{"compound": "C", "space_group": "Fd-3m", "system": "As on C's site next to Mg on C's site, charge 0, spin 1/2, about C3v symmetry, nucleus: C with 3 C at 1.48 to 1.57 Å and 1 Mg at 1.82 Å, 2.48 Å from the atom with the most spin, mean of 3 alike", "method": "HSE", "isotropic ¹³C hyperfine coupling a [MHz]": 50.7, "axial ¹³C hyperfine coupling b (A∥ = a + 2b) [MHz]": 17.2, "net spin on the atom (in its Voronoi cell) [electrons]": 0.137, "net s spin on the atom (in its PAW sphere) [electrons]": 0.010, "net p spin on the atom (in its PAW sphere) [electrons]": 0.091}
{"compound": "germanium", "system": "substitutional silver dopant, at the measured lattice, charge -2, spin 1/2, about Cs symmetry, nucleus: Ag with 4 Ge at 2.43 to 2.48 Å, part of the defect, 2.48 Å from the atom with the most spin", "method": "DD-PBE0 on HSE06 geometries", "remark": "transition-metal guests' couplings missed their lab check; probably depends on the cell's size; sensitive to the k-mesh; rough, as it's sensitive to the k-mesh; the orbital term is left out, and may be large", "isotropic ¹⁰⁷Ag hyperfine coupling a [MHz]": 6.68, "axial ¹⁰⁷Ag hyperfine coupling b (A∥ = a + 2b) [MHz]": -11.5}
{"compound": "reaction Sc(Me-amd)Cp2* → Sc(CH3NC(CH3)NCH2)Cp2* + H* on Al/Sc-terminated Al3Sc(111) precovered with 3.4 C2H5 per nm²", "system": "2.03 nm² cell, Me-amd: N,N'-dimethylacetamidinate", "method": "harmonic transition-state theory on rev-vdW-DF2", "remark": "this method missed its lab check on clean surfaces' barriers; may be too fast, as any rise to the separated fragments isn't counted", "log10 of the forward rate constant in s⁻¹ (200 °C)": 0.2, "log10 of the forward rate constant in s⁻¹ (300 °C)": 2.3, "log10 of the forward rate constant in s⁻¹ (400 °C)": 3.9, "log10 of the reaction probability per collision from the gas (300 °C, if the layer doesn't block it)": -10.3}
{"compound": "β-Si3N4(0001) with 6.0 × 10¹⁴ Si-H and 6.0 × 10¹⁴ NH cm⁻²", "system": "etch step (*N)2(*NH)SiH + HCl(g) → (*N)2(*NH)SiCl + H2(g) (HCl replacing H), 1.50 nm² cell", "method": "r²SCAN+rVV10", "remark": "this method missed its lab check on barriers", "activation barrier (from the adsorbed state) [eV]": 1.47, "transition-state energy (relative to the separated reactants) [eV]": 1.13, "reverse barrier (from the adsorbed products) [eV]": 2.16}
{"compound": "Mg adatom on Ir(111)", "method": "transition-state theory on r²SCAN+rVV10", "remark": "this method missed its lab check on barriers; only a scale, as the barrier is under 3 kT", "rate per path of hopping in the easiest direction (250 °C) [s⁻¹]": 1.8e+11, "rate per path of hopping in the easiest direction (400 °C) [s⁻¹]": 3.4e+11}
{"compound": "cubic SrTiO3:Cl (Pm-3m) with Cl_O on 1.23% of O sites, 6.2×10²⁰ cm⁻³", "system": "periodic array of neutral dopants, at the undoped r2SCAN lattice, no spin-orbit coupling", "method": "TASK on r²SCAN geometries", "remark": "not checked against measurements; forms that distort the whole host were lower", "shift of the valence band edge on doping (aligned at the host's cores) [eV]": -0.034, "spectral weight kept by the valence band edge [%]": 97, "share of the valence band edge on Cl [%]": 0.4, "shift of the conduction band edge on doping (aligned at the host's cores) [eV]": 0.032, "spectral weight kept by the conduction band edge [%]": 96, "share of the conduction band edge on Cl [%]": 0.2}
{"compound": "O vacancy in the vicinity of the a-Al2O3/a-HfO2 interface", "system": "1.9 Å into the amorphous Al2O3 from interface 1, at a site bonded to 3 Al", "method": "r²SCAN", "remark": "one site in one model; not converged with the cell's size; a lower structure may be missing; the same calculation in HSE06 missed its lab check", "effective correlation energy U (charge +1) [eV]": -0.65}
{"compound": "gas-phase proton-transfer reaction Ir(CH3O)2F4 + CH3OH → Ir(CH3O)3F3 + HF", "method": "transition-state theory with Eckart tunneling on PBE0-D3(BJ)//ωB97X-D3(BJ)", "remark": "the same calculation in ωB97M-V missed its lab check on rates; strong spin-orbit coupling is left out", "log10 of the rate constant in cm³ molecule⁻¹ s⁻¹ (100 °C, high-pressure limit)": -32.2, "log10 of the rate constant in cm³ molecule⁻¹ s⁻¹ (200 °C, high-pressure limit)": -28.3, "log10 of the rate constant in cm³ molecule⁻¹ s⁻¹ (300 °C, high-pressure limit)": -25.7, "log10 of the rate constant in cm³ molecule⁻¹ s⁻¹ (400 °C, high-pressure limit)": -23.8}